DFT results

According to DFT-HSE06, the (110) surface of TaPd5Al4 (P4/mmm) (4.2 Å film) (remark: doubtful) has an average DOS within approximately ±0.2 eV of the Fermi level of 0.307 states/eV per atom.

At the DFT-HSE06 level, La₂STe₂ (Cmc2₁) shows an average volume per atom of 33.3 Å³ per atom.

According to DFT-HSE06, Al incorporated on the Pt sublattice (AlPt) (site 1 of 2) in a sheet of HfTiPt₂Se₈ (1/4 substitution) has a theoretical largest energy gap near the Fermi level of 1.084 eV and a theoretical energy gap between occupied and unoccupied states of 0.000 eV.

At the DFT-PBEsol level, Pd₃PtIn₄ (Im3̄m) shows a theoretical electronic band gap of 0.00 eV.